Formula, Symmetry, System, Method, Remark, Result, expt.
Cu2Ag(001) surface, #139, -, RPBE, relaxed again to a volume 8% larger than its try's, adsorption energy of H by RPBE 0.43 eV; adsorption energy of OH by RPBE 0.66 eV; adsorption energy of H less that of OH by RPBE -0.23 eV, -
GdZnIn, P63/mmc, (10-13) surface, DFT (r2SCAN), -, work function 3.5 eV, -
potassium gallium sulfate(001) surface, #12, -, DFT (r2SCAN), -, ionization energy 5.4 eV, -
Ag2HgGeTe2S2, #5, neutral S vacancy defect, DFT (r2SCAN), -, change of the net moment by a vacancy 0.00 μB, -
Ti15MnSi16, #8, -, DFT (LDA), -, shear modulus 104 GPa; Young's modulus 257 GPa, -
RbIn3O5, Pnma, -, DFT (r2SCAN), -, density 6.19 g/cm³; energy above competing phases -4 meV/atom; cohesive energy 4.27 eV/atom, -
Ba4Nb3O10, #139, "double counting: following, kelvin: 600", r2SCAN+DMFT at 600 K, -, "magnetic ions' share of the states at the poorer edge of the gap by DMFT, taken as 0 if there is no gap or a wide band sets it 0.00 %", -
LaRu3B2, P6/mmm, -, DFT (LDA), -, energy of formation -0.4 eV/atom, -
MgRuO4, Cmcm, -, DFT (r2SCAN), -, density 4.05 g/cm³; energy above competing phases 119 meV/atom; cohesive energy 4.75 eV/atom, -
α-silicon nitride(11-20) surface, -, -, DFT (r2SCAN), may be polar, surface energy 2.7 J/m2, Si3N4 (phase not stated): mean surface energy 1.8 J/m² (clean powder)
ordered InSb0.5As0.5, #115, interstitial H, a hydrogen-like model (on r2SCAN+rVV10's band mass), a hydrogen-like estimate, "defect's donor level by HSE06, below the conduction-band bottom 0.00 eV; defect's deepest level by HSE06, from the nearer band edge 0.00 eV", -
Cd3In2Se6, #146, -, r2SCAN+rVV10, -, bulk modulus 34 GPa, -
Cu2MgSiTe3S, #8, -, r2SCAN+rVV10, -, shear modulus 24 GPa; Young's modulus 64 GPa, -
zinc blende cadmium sulphide, #216, -, hybrid DFT (HSE06), -, computed least direct gap 2.11 eV; computed band gap with spin-orbit coupling 2.09 eV, "band gap 2.42 eV (sphalerite, 298 K), band gap 2.4 eV (zincblende, 300 K, direct)"
Nd5Sb4Te, #87, -, r2SCAN+rVV10, -, elongation of the equilibrium shape 1; flatness of the equilibrium shape 1.006; mean surface energy of the equilibrium shape 0.69 J/m²; formation energy of a 5 nm particle -1.328 eV per atom; sphericity of the equilibrium shape 0.81, -
Cd15CrSi16N32, #1, -, DFT (r2SCAN), -, density 5.81 g/cm³; energy above competing phases 44 meV/atom; cohesive energy 4.60 eV/atom, -
CeNi2Cu2Al, #65, -, DFT (r2SCAN), -, density 7.66 g/cm³; energy above competing phases 23 meV/atom; cohesive energy 4.46 eV/atom; states at Fermi level 0.94 per eV per atom, -
RbBaAg2Te4(105) surface, #107, -, DFT (r2SCAN), -, surface energy 0.3 J/m2, -
TiSnO4, #109, -, "the study of doping limits (r2SCAN, against HSE06's band edges)", -, p-type doping limit above the valence-band top 1.21 eV; n-type doping limit below the conduction-band bottom -0.26 eV, -
Y8Sc23TcO48, #3, -, PBE0, the magnetic order is undecided, largest atomic moment 1.24 μB; magnetisation 0.02 T, -
MgMoN2, P63/mmc, -, DFT (r2SCAN), -, density 6.39 g/cm³; energy above competing phases -222 meV/atom; cohesive energy 5.30 eV/atom, -
Sc6ZnTe2(10-10) surface, #189, -, r2SCAN+rVV10, -, work function 3.5 eV, -
Ca2AgSn2(20-1) surface, #12, -, DFT (r2SCAN), -, work function 3.2 eV, -
ordered Mg0.0625Hg0.9375BeTe2, #82, -, HSEsol, -, computed band gap 2.0 eV, -
Ho2NiSi3(010) surface, #69, -, the study of adsorption in HSE06+D4 (starting from r2SCAN's structures), -, adsorption energy of CH3 by HSE06+D4 -0.36 eV, -
FeSn2(CN)6, P-3, -, "r2SCAN+rVV10, without spin-orbit coupling, at 300 K", -, density-of-states mass of the electrons 5.01 mₑ; density-of-states mass of the holes 2.94 mₑ, -
BaSm2Mo4O16(001) surface, #15, -, "DD-RSH-CAM, as a correction to r2SCAN", 4f levels left out, ionisation energy by DD-RSH-CAM 8.28 eV; electron affinity by DD-RSH-CAM 1.66 eV, -
YPtAs, #194, -, r2SCAN+rVV10, -, bulk modulus 126 GPa, -
RbScO2(10-14) surface, #166, -, r2SCAN+rVV10, -, ionization energy 3.7 eV, -
Si15AsF64, #215, -, rev-vdW-DF2, the magnetic order is undecided, net moment 0.0 μB/atom, -
Fe5AlSi4, #123, interstitial Zn, DFT (r2SCAN), with the framework broken, binding energy of one added Zn atom -6.91 eV, -
Sr5Bi2O2, #46, -, DFT (r2SCAN), -, energy of formation -1.9 eV/atom, -